Compound, Symmetry, Case, Method, Remark, Result
tetragonal Sr2Fe2OS2F2, No. 139, "neutral vacant S site, 36-atom cell", DFT-r2SCAN, -, N(E) within ~0.4 eV of E_F 0.235 states/eV per atom; spin polarization near the Fermi level -57.47 %; maximum spin magnetic moment on a single atom 3.410 μ_B
monoclinic AgPd11Cu4B2, No. 6, far pair, PET-MAD-S 1.6 (machine-learned potential), "doubtful: the cells may differ in a second way, such as a distortion that only some of them made, so their differences needn't come from the stated change", E_int of the pair (< 0 for attraction) 0.021 eV
tetragonal ScZr5Zn4, No. 123, -, DFT-HSE06, -, N(E) within ~0.2 eV of E_F 0.471 states/eV per atom
tetragonal Cu2AlFeS4, No. 82, -, DFT-HSE06, doubtful: it includes the strain energy of another functional's geometry, heat of formation -0.7 eV per atom
monoclinic BiSb2GaTe6, No. 8, "neutral vacant Te site (site 5 of 6), 30-atom cell, from the pure elements", DFT-HSE06, doubtful: it includes the strain energy of another functional's geometry, ΔE_f 0.9 eV
orthorhombic Ca2CdAsSb(100) surface, No. 36, 8.8 Å film, DFT-PBEsol, -, CBM depth below vacuum 3.1 eV
monoclinic Ti4CuSi4, No. 12, -, DFT-r2SCAN, -, unit-cell parameter a 9.220 angstrom; unit-cell parameter b 3.621 angstrom; lattice parameter c 8.317 angstrom
MgHf2Ir3, P4/mmm, "(110) surface, 8.9 Å film", DFT-r2SCAN, -, vacuum work function 4.4 eV
cubic Fr3FeF6(110) surface, No. 225, 6.8 Å film, sX-LDA, -, valence band maximum below the vacuum level 8.3 eV
orthorhombic CsLi2H6N3, No. 63, "Ge replacing N (5-fold site), 1 in 12", vdW-DF, -, total magnetic moment per cell 1 μ_B; maximum spin magnetic moment on a single atom 0.507 μ_B
hexagonal SrPdP, No. 194, "As replacing P, 1 in 8", DFT-r2SCAN, doubtful, N(E) within ~0.4 eV of E_F 0.489 states/eV per atom
orthorhombic Rb2CuTaSe4(010) surface, No. 70, 10.4 Å film, HISS, -, CBM depth below vacuum 2.9 eV
MgPb4S4Se, Imm2, "(100) surface, 8.1 Å film", DFT-r2SCAN, -, CBM depth below vacuum 3.0 eV
tetragonal CeCu2Si2, No. 139, -, DFT-PBEsol, -, heat of formation -0.6 eV per atom
orthorhombic Hf2ZnC(001) surface, No. 63, 4.5 Å film, DFT-PBEsol, -, vacuum work function 3.6 eV
trigonal SnSi3, No. 156, "As replacing Sn (site 2 of 2), 1 in 8", DFT-PBEsol, -, substitution energy 0.0 eV